Relaxed structures from a DFT study of these cases, among others:
- a bilayer of ZrSSe (S-Zr-Se from the bottom) on GaSe in AbbA BcA stacking; sites lettered from the bottom, anions in capitals, strained to a common lattice
- a bilayer of ZrSSe (S-Zr-Se from the bottom) on GaSe in AbbA CaB stacking; sites lettered from the bottom, anions in capitals, strained to a common lattice
- a bilayer of ZrSSe (S-Zr-Se from the bottom) on GaSe midway between AbbA BcA and AbbA CaB stacking; sites lettered from the bottom, anions in capitals, strained to a common lattice
- a bilayer of ZrSSe (S-Zr-Se from the bottom) on GaSe in AbbA AbC stacking; sites lettered from the bottom, anions in capitals, strained to a common lattice
- a bilayer of ZrSSe (S-Zr-Se from the bottom) on GaSe sliding from AbbA BcA to AbbA CaB stacking; sites lettered from the bottom, anions in capitals, strained to a common lattice
- a bilayer of ZrSSe (S-Zr-Se from the bottom) on GaSe with its upper layer shifted 1/6 of the cell's long diagonal from AbbA AbC stacking; sites lettered from the bottom, anions in capitals, strained to a common lattice
- a bilayer of ZrSSe (S-Zr-Se from the bottom) on GaSe with its upper layer shifted 5/12 of the cell's long diagonal from AbbA AbC stacking; sites lettered from the bottom, anions in capitals, strained to a common lattice
- a bilayer of ZrSSe (S-Zr-Se from the bottom) on GaSe with its upper layer shifted 7/12 of the cell's long diagonal from AbbA AbC stacking; sites lettered from the bottom, anions in capitals, strained to a common lattice

They can include metastable forms, forms that only their symmetry keeps from distorting, and reference structures, such as a clean host or a free molecule. Many lattices were held, and may come from another functional.

A free-standing sheet (2 Ga, 1 S, 3 Se and 1 Zr atoms), relaxed in r2SCAN+rVV10:
7
Lattice="3.2411 -1.8713 0 3.2411 1.8713 0 0 0 25" pbc="T T F"
Se 0 0 6.755
Ga 2.161 0 7.922
Ga 2.161 0 10.354
Se 0 0 11.522
S 0 0 15.257
Zr 2.161 0 16.64
Se 4.321 0 18.256

A free-standing sheet (2 Ga, 1 S, 3 Se and 1 Zr atoms), relaxed in r2SCAN+rVV10 with the layers' lateral shift held:
7
Lattice="3.2411 -1.8713 0 3.2411 1.8713 0 0 0 25" pbc="T T F"
Se 0.01 0 6.878
Ga 2.171 0 8.044
Ga 2.153 0 10.477
Se 6.47 0 11.643
S 1.084 0 15.121
Zr 3.239 0 16.505
Se 5.4 0 18.121

A free-standing sheet (2 Ga, 1 S, 3 Se and 1 Zr atoms), relaxed in r2SCAN+rVV10:
7
Lattice="3.2411 -1.8713 0 3.2411 1.8713 0 0 0 25" pbc="T T F"
Se 0 0 7.057
Ga 2.161 0 8.223
Ga 2.161 0 10.655
Se 0 0 11.822
S 2.161 0 14.973
Zr 4.321 0 16.358
Se 0 0 17.973

A free-standing sheet (2 Ga, 1 S, 3 Se and 1 Zr atoms), relaxed in r2SCAN+rVV10 with the layers' lateral shift held:
7
Lattice="3.2411 -1.8713 0 3.2411 1.8713 0 0 0 25" pbc="T T F"
Se 6.477 0 7.021
Ga 2.156 0 8.187
Ga 2.165 0 10.619
Se 0.006 0 11.786
S 2.699 0 14.997
Zr 4.862 0 16.381
Se 0.542 0 17.997

A free-standing sheet (2 Ga, 1 S, 3 Se and 1 Zr atoms), relaxed in r2SCAN+rVV10 with the layers' lateral shift held:
7
Lattice="3.2411 -1.8713 0 3.2411 1.8713 0 0 0 25" pbc="T T F"
Se 6.48 0 6.989
Ga 2.158 0 8.156
Ga 2.164 0 10.588
Se 0.002 0 11.755
S 3.241 0 15.031
Zr 5.401 0 16.415
Se 1.081 0 18.031

A free-standing sheet (2 Ga, 1 S, 3 Se and 1 Zr atoms), relaxed in r2SCAN+rVV10 with the layers' lateral shift held:
7
Lattice="3.2411 -1.8713 0 3.2411 1.8713 0 0 0 25" pbc="T T F"
Se 0.002 0 6.999
Ga 2.162 0 8.165
Ga 2.161 0 10.598
Se 6.48 0 11.764
S 3.782 0 15.026
Zr 5.941 0 16.41
Se 1.621 0 18.026

A free-standing sheet (2 Ga, 1 S, 3 Se and 1 Zr atoms), relaxed in r2SCAN+rVV10:
7
Lattice="3.2411 -1.8713 0 3.2411 1.8713 0 0 0 25" pbc="T T F"
Se 0 0 7.028
Ga 2.161 0 8.194
Ga 2.161 0 10.626
Se 0 0 11.792
S 4.321 0 15.012
Zr 0 0 16.396
Se 2.161 0 18.012

A free-standing sheet (2 Ga, 1 S, 3 Se and 1 Zr atoms), relaxed in r2SCAN+rVV10 with the layers' lateral shift held:
7
Lattice="3.2411 -1.8713 0 3.2411 1.8713 0 0 0 25" pbc="T T F"
Se 6.475 0 6.867
Ga 2.154 0 8.034
Ga 2.166 0 10.466
Se 0.009 0 11.633
S 5.399 0 15.136
Zr 1.082 0 16.519
Se 3.242 0 18.135

A free-standing sheet (2 Ga, 1 S, 3 Se and 1 Zr atoms), relaxed in rev-vdW-DF2:
7
Lattice="3.2461 -1.8741 0 3.2461 1.8741 0 0 0 26" pbc="T T F"
Se 0 0 7.257
Ga 2.164 0 8.455
Ga 2.164 0 10.905
Se 0 0 12.105
S 0 0 15.727
Zr 2.164 0 17.109
Se 4.328 0 18.739

A free-standing sheet (2 Ga, 1 S, 3 Se and 1 Zr atoms), relaxed in rev-vdW-DF2 with the layers' lateral shift held:
7
Lattice="3.2461 -1.8741 0 3.2461 1.8741 0 0 0 26" pbc="T T F"
Se 0.012 0 7.371
Ga 2.176 0 8.569
Ga 2.154 0 11.018
Se 6.478 0 12.218
S 1.085 0 15.602
Zr 3.244 0 16.985
Se 5.409 0 18.615

A free-standing sheet (2 Ga, 1 S, 3 Se and 1 Zr atoms), relaxed in rev-vdW-DF2:
7
Lattice="3.2461 -1.8741 0 3.2461 1.8741 0 0 0 26" pbc="T T F"
Se 0 0 7.54
Ga 2.164 0 8.737
Ga 2.164 0 11.187
Se 0 0 12.387
S 2.164 0 15.467
Zr 4.328 0 16.852
Se 0 0 18.482

A free-standing sheet (2 Ga, 1 S, 3 Se and 1 Zr atoms), relaxed in rev-vdW-DF2 with the layers' lateral shift held:
7
Lattice="3.2461 -1.8741 0 3.2461 1.8741 0 0 0 26" pbc="T T F"
Se 6.484 0 7.51
Ga 2.156 0 8.708
Ga 2.171 0 11.157
Se 0.008 0 12.357
S 2.704 0 15.482
Zr 4.869 0 16.868
Se 0.543 0 18.497

A free-standing sheet (2 Ga, 1 S, 3 Se and 1 Zr atoms), relaxed in rev-vdW-DF2 with the layers' lateral shift held:
7
Lattice="3.2461 -1.8741 0 3.2461 1.8741 0 0 0 26" pbc="T T F"
Se 6.489 0 7.473
Ga 2.16 0 8.671
Ga 2.168 0 11.121
Se 0.003 0 12.321
S 3.246 0 15.523
Zr 5.409 0 16.908
Se 1.083 0 18.537

A free-standing sheet (2 Ga, 1 S, 3 Se and 1 Zr atoms), relaxed in rev-vdW-DF2 with the layers' lateral shift held:
7
Lattice="3.2461 -1.8741 0 3.2461 1.8741 0 0 0 26" pbc="T T F"
Se 0.001 0 7.482
Ga 2.165 0 8.68
Ga 2.164 0 11.13
Se 6.49 0 12.329
S 3.788 0 15.52
Zr 5.949 0 16.904
Se 1.624 0 18.534

A free-standing sheet (2 Ga, 1 S, 3 Se and 1 Zr atoms), relaxed in rev-vdW-DF2:
7
Lattice="3.2461 -1.8741 0 3.2461 1.8741 0 0 0 26" pbc="T T F"
Se 0 0 7.517
Ga 2.164 0 8.715
Ga 2.164 0 11.164
Se 0 0 12.362
S 4.328 0 15.499
Zr 0 0 16.883
Se 2.164 0 18.512

A free-standing sheet (2 Ga, 1 S, 3 Se and 1 Zr atoms), relaxed in rev-vdW-DF2 with the layers' lateral shift held:
7
Lattice="3.2461 -1.8741 0 3.2461 1.8741 0 0 0 26" pbc="T T F"
Se 6.483 0 7.358
Ga 2.156 0 8.556
Ga 2.171 0 11.006
Se 0.011 0 12.206
S 5.407 0 15.619
Zr 1.085 0 17.002
Se 3.246 0 18.632

A free-standing sheet (2 Ga, 1 S, 3 Se and 1 Zr atoms), relaxed in optB86b-vdW:
7
Lattice="3.24 -1.8706 0 3.24 1.8706 0 0 0 26" pbc="T T F"
Se 0 0 7.256
Ga 2.16 0 8.456
Ga 2.16 0 10.901
Se 0 0 12.103
S 0 0 15.721
Zr 2.16 0 17.107
Se 4.32 0 18.739

A free-standing sheet (2 Ga, 1 S, 3 Se and 1 Zr atoms), relaxed in optB86b-vdW with the layers' lateral shift held:
7
Lattice="3.24 -1.8706 0 3.24 1.8706 0 0 0 26" pbc="T T F"
Se 0.013 0 7.368
Ga 2.173 0 8.568
Ga 2.149 0 11.013
Se 6.465 0 12.214
S 1.083 0 15.599
Zr 3.238 0 16.985
Se 5.399 0 18.618

A free-standing sheet (2 Ga, 1 S, 3 Se and 1 Zr atoms), relaxed in optB86b-vdW:
7
Lattice="3.24 -1.8706 0 3.24 1.8706 0 0 0 26" pbc="T T F"
Se 0 0 7.537
Ga 2.16 0 8.737
Ga 2.16 0 11.182
Se 0 0 12.383
S 2.16 0 15.463
Zr 4.32 0 16.852
Se 0 0 18.484

A free-standing sheet (2 Ga, 1 S, 3 Se and 1 Zr atoms), relaxed in optB86b-vdW with the layers' lateral shift held:
7
Lattice="3.24 -1.8706 0 3.24 1.8706 0 0 0 26" pbc="T T F"
Se 6.472 0 7.506
Ga 2.152 0 8.706
Ga 2.168 0 11.151
Se 0.009 0 12.352
S 2.699 0 15.48
Zr 4.86 0 16.868
Se 0.542 0 18.501

A free-standing sheet (2 Ga, 1 S, 3 Se and 1 Zr atoms), relaxed in optB86b-vdW with the layers' lateral shift held:
7
Lattice="3.24 -1.8706 0 3.24 1.8706 0 0 0 26" pbc="T T F"
Se 6.477 0 7.47
Ga 2.156 0 8.67
Ga 2.164 0 11.116
Se 0.003 0 12.317
S 3.24 0 15.52
Zr 5.399 0 16.908
Se 1.081 0 18.54

A free-standing sheet (2 Ga, 1 S, 3 Se and 1 Zr atoms), relaxed in optB86b-vdW with the layers' lateral shift held:
7
Lattice="3.24 -1.8706 0 3.24 1.8706 0 0 0 26" pbc="T T F"
Se 0.002 0 7.479
Ga 2.161 0 8.679
Ga 2.16 0 11.124
Se 6.477 0 12.325
S 3.781 0 15.516
Zr 5.938 0 16.904
Se 1.621 0 18.536

A free-standing sheet (2 Ga, 1 S, 3 Se and 1 Zr atoms), relaxed in optB86b-vdW:
7
Lattice="3.24 -1.8706 0 3.24 1.8706 0 0 0 26" pbc="T T F"
Se 0 0 7.513
Ga 2.16 0 8.713
Ga 2.16 0 11.158
Se 0 0 12.358
S 4.32 0 15.496
Zr 0 0 16.884
Se 2.16 0 18.515

A free-standing sheet (2 Ga, 1 S, 3 Se and 1 Zr atoms), relaxed in optB86b-vdW with the layers' lateral shift held:
7
Lattice="3.24 -1.8706 0 3.24 1.8706 0 0 0 26" pbc="T T F"
Se 6.471 0 7.357
Ga 2.151 0 8.557
Ga 2.167 0 11.002
Se 0.011 0 12.203
S 5.397 0 15.613
Zr 1.082 0 17
Se 3.24 0 18.632

A free-standing sheet (2 Ga, 1 S, 3 Se and 1 Zr atoms), relaxed in LDA:
7
Lattice="3.1897 -1.8416 0 3.1897 1.8416 0 0 0 25" pbc="T T F"
Se 0 0 6.854
Ga 2.126 0 8.032
Ga 2.126 0 10.436
Se 0 0 11.616
S 0 0 15.133
Zr 2.126 0 16.51
Se 4.253 0 18.127

A free-standing sheet (2 Ga, 1 S, 3 Se and 1 Zr atoms), relaxed in LDA with the layers' lateral shift held:
7
Lattice="3.1897 -1.8416 0 3.1897 1.8416 0 0 0 25" pbc="T T F"
Se 0.009 0 6.967
Ga 2.135 0 8.145
Ga 2.119 0 10.549
Se 6.37 0 11.729
S 1.065 0 15.008
Zr 3.189 0 16.386
Se 5.316 0 18.003

A free-standing sheet (2 Ga, 1 S, 3 Se and 1 Zr atoms), relaxed in LDA:
7
Lattice="3.1897 -1.8416 0 3.1897 1.8416 0 0 0 25" pbc="T T F"
Se 0 0 7.148
Ga 2.126 0 8.326
Ga 2.126 0 10.73
Se 0 0 11.911
S 2.126 0 14.851
Zr 4.253 0 16.233
Se 0 0 17.85

A free-standing sheet (2 Ga, 1 S, 3 Se and 1 Zr atoms), relaxed in LDA with the layers' lateral shift held:
7
Lattice="3.1897 -1.8416 0 3.1897 1.8416 0 0 0 25" pbc="T T F"
Se 6.372 0 7.113
Ga 2.119 0 8.291
Ga 2.133 0 10.694
Se 0.008 0 11.875
S 2.657 0 14.876
Zr 4.784 0 16.258
Se 0.533 0 17.874

A free-standing sheet (2 Ga, 1 S, 3 Se and 1 Zr atoms), relaxed in LDA with the layers' lateral shift held:
7
Lattice="3.1897 -1.8416 0 3.1897 1.8416 0 0 0 25" pbc="T T F"
Se 6.375 0 7.076
Ga 2.122 0 8.254
Ga 2.131 0 10.658
Se 0.004 0 11.838
S 3.189 0 14.918
Zr 5.315 0 16.298
Se 1.065 0 17.915

A free-standing sheet (2 Ga, 1 S, 3 Se and 1 Zr atoms), relaxed in LDA with the layers' lateral shift held:
7
Lattice="3.1897 -1.8416 0 3.1897 1.8416 0 0 0 25" pbc="T T F"
Se 0 0 7.082
Ga 2.126 0 8.26
Ga 2.128 0 10.663
Se 0 0 11.843
S 3.722 0 14.919
Zr 5.846 0 16.299
Se 1.596 0 17.915

A free-standing sheet (2 Ga, 1 S, 3 Se and 1 Zr atoms), relaxed in LDA:
7
Lattice="3.1897 -1.8416 0 3.1897 1.8416 0 0 0 25" pbc="T T F"
Se 0 0 7.109
Ga 2.126 0 8.287
Ga 2.126 0 10.691
Se 0 0 11.87
S 4.253 0 14.906
Zr 0 0 16.286
Se 2.126 0 17.901

A free-standing sheet (2 Ga, 1 S, 3 Se and 1 Zr atoms), relaxed in LDA with the layers' lateral shift held:
7
Lattice="3.1897 -1.8416 0 3.1897 1.8416 0 0 0 25" pbc="T T F"
Se 6.375 0 6.954
Ga 2.122 0 8.132
Ga 2.13 0 10.535
Se 0.006 0 11.715
S 5.315 0 15.026
Zr 1.065 0 16.404
Se 3.189 0 18.021

A free-standing sheet (2 Ga, 1 S, 3 Se and 1 Zr atoms), relaxed in r2SCAN+rVV10 with the layers' lateral shift held:
7
Lattice="3.2411 -1.8713 0 3.2411 1.8713 0 0 0 25" pbc="T T F"
Se 3.239 1.86 6.945
Ga 2.159 -0.011 8.111
Ga 2.163 0.009 10.544
Se 3.243 -1.858 11.711
S 3.241 0.464 15.067
Zr 5.401 0.469 16.451
Se 1.081 0.47 18.067
